Computed values

Experimentally, bulk GeO2 (rutile, P42/mnm) has an optical gap of 5.35 eV (direct-allowed transition). HSE06@PBE predicts that tetragonal GeO2 (110) (9.5 Å thick) has a computed direct gap E_g,dir of 2.808 eV.